r2SCAN predicts that U2Mn (P6/mmm) (remark: doubtful) has an electronic DOS in a window of about ±0.2 eV centered on the Fermi energy of 1.390 states/eV per atom, an average band velocity magnitude at E_F of 2.545 10⁵ m/s, a spin polarization near E_F of 15.79 %, a G_VRH of 133.6 GPa, an aggregate Young's modulus Y (VRH) of 294.7 GPa and a C11 of 292.8 GPa.
r²SCAN+D3(BJ) gives C12H10N2Te2 (P1, No. 1) (remark: doubtful: the cell isn't fully relaxed) a formation energy of 0.05 eV per atom.